elementary step cyclo-CH(SiI)CHCHCHCH* → (Cp)* + SiI* on the Si termination of IrSi(011) (cell axes b < a < c) | optB88-vdW//rev-vdW-DF2 (remark: the same calculation in rev-vdW-DF2 missed its lab check; no saddle, as the path falls straight to the products; further bonds break past the saddle) | activation energy along the proposed path, from the adsorbed reactant: 0.42 eV
Al(CH3)(ads) → Al(ads) + CH3(ads) on W(110) | RPBE//rev-vdW-DF2 (remark: no saddle, as the path falls straight to the products) | activation energy along the proposed path, from the adsorbed reactant: 1.06 eV
Rh(CH3CH(CH2)CH3)F2(ad) → RhF2(ad) + CH3CH(CH2)CH3(ad) on RhAl(110) (Al/Rh termination) | rev-vdW-DF2 (remark: this method missed its lab check; no saddle, as the path falls straight to the products) | activation energy along the proposed path, from the adsorbed reactant: 0.97 eV
reaction Ru(CH3NC(CH3)NCH2)(Me-amd)* → Ru(Me-amd)* + CH3NC(CH3)NCH2* on Ru/Si-terminated CsCl-type RuSi(110), Me-amd: N,N'-dimethylacetamidinate | rev-vdW-DF2 (remark: this method missed its lab check; no saddle, and the path may rise further) | activation energy along the proposed path, from the adsorbed reactant: 0.94 eV
Al(CH3)3F* → Al(CH3)2F* + CH3* on Mo(111) | rev-vdW-DF2 (remark: this method missed its lab check; no saddle, as the path falls straight to the products) | activation energy along the proposed path, from the adsorbed reactant: 0.08 eV
reaction Ir(cyclo[CCH2CH2CHCHCH2CH2CH])(EtCp)* → Ir(EtCp)* + cyclo[CCH2CH2CHCHCH2CH2CH]* on Ir(111) | r2SCAN+rVV10//rev-vdW-DF2 (remark: the same calculation in rev-vdW-DF2 missed its lab check; no saddle was found on the path) | activation energy along the proposed path, from the adsorbed reactant: 1.45 eV
the reaction Al(CH3CH(CH2)CH3)(CH3)* → Al(CH3)* + CH3CH(CH2)CH3* on Al-terminated γ-TiAl(110) | rev-vdW-DF2 (remark: this method missed its lab check; no saddle, as the path falls straight to the products) | activation energy along the proposed path, from the adsorbed reactant: 0.04 eV
reaction AlCpCl* → AlCl* + (Cp)* on Al-terminated RuAl(100) | rev-vdW-DF2 (remark: this method missed its lab check; no saddle, and the path may rise further) | activation energy along the proposed path, from the adsorbed reactant: 0.30 eV
elementary step *SiCl2F → *SiCl2 + *F on tetragonal-phase MoSi2(110) with mixed Mo/Si termination | optB88-vdW//rev-vdW-DF2 (remark: the same calculation in rev-vdW-DF2 missed its lab check; no saddle was found on the path) | activation energy along the proposed path, from the adsorbed reactant: 0.67 eV
the reaction NiCl* → Ni* + Cl* on Al/Ni-terminated NiAl(110) precovered with 7.5 AlCl per nm², 0.94 nm² cell | optB88-vdW//rev-vdW-DF2 (remark: the same calculation in rev-vdW-DF2 missed its lab check on clean surfaces' barriers; the layer rearranges into a higher form than its reference, and a lower one may exist; the barrier may be far too high, as the top wasn't joined to the reactant; no saddle, as the path falls straight to the products) | activation energy along the proposed path, from the adsorbed reactant: 0.83 eV
the reaction Al(CH3CH(CH2)CH3)2(EtCp)* → Al(CH3CH(CH2)CH3)2* + (EtCp)* on Al/Ir-terminated IrAl(110) | optB88-vdW//rev-vdW-DF2 (remark: the same calculation in rev-vdW-DF2 missed its lab check; no saddle was found on the path) | activation energy along the proposed path, from the adsorbed reactant: 0.34 eV | highest energy on the proposed pathway, relative to the vapour-phase reactant: -2.77 eV
SiHF2(ads) → SiHF(ads) + F(ads) on Si-terminated tetragonal WSi2(112) | RPBE//rev-vdW-DF2 (remark: the surface itself rearranges; no saddle, as the path falls straight to the products) | activation energy along the proposed path, from the adsorbed reactant: 0.56 eV
elementary step SiHCl2* → SiHCl* + Cl* on the Si-terminated (011) surface of PtSi (axes b < a < c) | optB88-vdW//rev-vdW-DF2 (remark: the same calculation in rev-vdW-DF2 missed its lab check; no saddle was found on the path) | activation energy along the proposed path, from the adsorbed reactant: 0.34 eV
cyclo[CH(SiI)CHCHCHCH](a) → Cp(a) + SiI(a) step on a Mo3Si(110) slab with Si termination | RPBE//rev-vdW-DF2 (remark: the barrier may be far too high, as the path may not begin at the reactant's lowest pose; no saddle was found on the path) | activation energy along the proposed path, from the adsorbed reactant: 0.76 eV
reaction Ni(dmap)* → Ni* + dmap* on Si-terminated NiSi2(111), dmap: 1-dimethylamino-2-propoxide | RPBE//rev-vdW-DF2 (remark: no saddle was found on the path) | activation energy along the proposed path, from the adsorbed reactant: 0.30 eV
CH3N(CH2)CH2O(a) → CH3N(CH2)CH2(a) + O(a) on the Cu(111) facet | r2SCAN+rVV10//rev-vdW-DF2 (remark: the same calculation in rev-vdW-DF2 missed its lab check; no saddle was found on the path) | activation energy along the proposed path, from the adsorbed reactant: 0.64 eV